Calculated properties

RhSn12Ge2TaO32 in #69
functional: HSE06 hybrid DFT
magnetic moment per atom: 0.00 μB/atom

Cs4Ga2(NH2)(OH)2F7 in #1
functional: HSE06 hybrid DFT
magnetic moment per atom: 0.00 μB/atom